C dangling bond (three Si back bonds) near the interface of SiO2 with the polar faces of 4H-SiC, 0.8 Å into the 4H-SiC from interface 2, the C face, (000-1), of 4H-SiC against SiO2, total charge 0, reaction: C• + H2O → C-OH + H
functional: DFT-r2SCAN
remark: one path at one site in one model; the released atom ends up bonded, not free; an end point may not be fully relaxed; the path dips below its start; not checked against measurements
Ea (forward): 2.94 eV
ΔE = E_final − E_initial: 2.13 eV